First-principles data

Formula	Space group	Case	Theory	Remark	Result
Ca3Zn2P4 (calcium zinc phosphide)	C2/m	-	DFT (PBEsol)	-	E_f -0.89 eV per atom
BiSbAs2	R3m	-0.5% [1-100] uniaxial strain	r2SCAN+D3(BJ)	-	density of states N(E) averaged over approximately E_F ± 0.2 eV 0.154 states/eV per atom; E(ε) − E(0) 0.160 meV atom⁻¹; uniaxial tensile stress (negative in compression) -0.357 GPa
intermetallic La2Co2RhNi	C2/m	-	r2SCAN meta-GGA	doubtful: it relaxed to a cell whose proportions differ from the given one's by over 8%	volume per atom 17.3 Å³/atom
Sc2CuIn	P4/mmm	-	r2SCAN+SOC	-	E_f -0.43 eV per atom
intermetallic TiCo2Pt	P4/mmm	-	r2SCAN meta-GGA	doubtful	lattice parameter a 3.693 angstrom; cell length c 3.784 angstrom; crystal density 11.61 g/cm^3; average nearest-neighbor distance 2.612 angstrom; shortest Co nearest-neighbour distance 2.612 angstrom; first-shell Co bond distance (max.) 2.644 angstrom
Mo2N	R-3m	at 8 GPa	HISS	-	minimum optical phonon frequency ω_min at the Γ point (imaginary modes negative) 130.8 1/cm
Hf2ZrPt3Zn3	Amm2	-	PET-OMat-S (machine-learned potential)	-	volume per atom 17.4 Å³/atom
LaTaO4	I41/a	-	HSE06 hybrid DFT	-	calculated electronic band gap 6.38 eV
full-Heusler MnCo2Al	-	(001)-plane biaxial strain: +1.6%	DFT-LDA	-	density of states N(E) averaged over approximately E_F ± 0.2 eV 0.600 states/eV per atom; mean carrier speed at the Fermi energy 1.516 10⁵ m/s; spin polarisation near the Fermi level 79.79 %; largest atomic spin magnetic moment 2.514 μ_B
KTaN2 (potassium tantalum nitride)	I-42d	-	r2SCAN meta-GGA	-	minimum optical phonon frequency ω_min at the Γ point (imaginary modes negative) 80.45 1/cm; average high-frequency dielectric constant 5.119; isotropically averaged refractive index n(λ → ∞) 2.263; double refraction (n_e − n_o) 0.049
ordered K0.5Na0.5CaBr3	R3	-	r2SCAN+D3(BJ)	doubtful: it includes the strain energy of another functional's geometry	E_f -2.31 eV per atom
aluminium arsenide	-	+1.5% (110) biaxial strain, out-of-plane dimension fixed	GFN1-xTB (tight binding)	-	E(ε) − E(0) 4.542 meV atom⁻¹; mean in-plane stress σ_∥ (positive = tensile) 2.155 GPa
ordered In0.75Al0.25Sb	Pm	-	CHGNet 0.3.0 (machine-learned potential)	without LO-TO splitting	maximum zone-center phonon frequency (no LO-TO splitting) 198 1/cm
Sr2ScSbO6	C2/m	-	HSE06 hybrid DFT	-	E_f -2.78 eV per atom
Mn3Co4Si (manganese cobalt silicide)	I4/mmm	-	r2SCAN meta-GGA	-	net magnetic moment μ 1.63 Bohr magnetons per atom
intermetallic ZnAl2SnBi4	I-42m	-	DFT-LDA	-	volume per atom 32.4 Å³/atom
PNbO4	Cmcm	-	WC	doubtful: it includes the strain energy of another functional's geometry	E_f -2.08 eV per atom
intermetallic V2Ta	P-3m1	with the lattice vectors of V2W	r2SCAN meta-GGA	-	density of states N(E) averaged over approximately E_F ± 0.2 eV 1.432 states/eV per atom; mean carrier speed at the Fermi energy 3.157 10⁵ m/s; direction-averaged Drude plasma frequency 6.570 eV; intraband plasma energy for polarisation parallel to the basal plane 6.284 eV; Drude plasma energy ħω_p along the c axis 7.108 eV; ρ × λ (directional average) 4.950 10⁻¹⁶ Ω m²
Na3TaS2Se2	Fmm2	-	DFT (PBEsol)	-	hole effective mass (harmonic mean over directions) 0.704 m_0; G_VRH 8.74 GPa; VRH Young's modulus 23.25 GPa; Poisson's ratio ν_H in the Hill approximation 0.330; aggregate compressional wave velocity V_P 2.900 km/s
CdSiF6	R-3	-	HSE06 hybrid DFT	-	cell length c 13.58 angstrom; crystal density 3.940 g/cm^3; average nearest-neighbor distance 1.760 angstrom; shortest F nearest-neighbour distance 1.691 angstrom; first-shell F bond distance (max.) 1.691 angstrom
ordered CaAl0.5Ga0.5TaO5	C2	-	HSE06 hybrid DFT	-	calculated electronic band gap 5.45 eV
intermetallic Zn4IrCu	I4/mmm	-	rev-vdW-DF2	-	E_f -0.18 eV per atom
TiTa2C2	Immm	-	DFT (PBEsol)	-	E_f -0.72 eV per atom
intermetallic SrPdZn	P-6m2	-	DFT (PBEsol)	-	ρ × λ (directional average) 14.80 10⁻¹⁶ Ω m²; product of resistivity and electron mean free path in the ab plane 12.80 10⁻¹⁶ Ω m²; out-of-plane (c-axis) ρλ product 21.55 10⁻¹⁶ Ω m²; Poisson's ratio ν_H in the Hill approximation 0.330; aggregate compressional wave velocity V_P 3.673 km/s; transverse wave speed c_T in a polycrystalline solid 1.851 km/s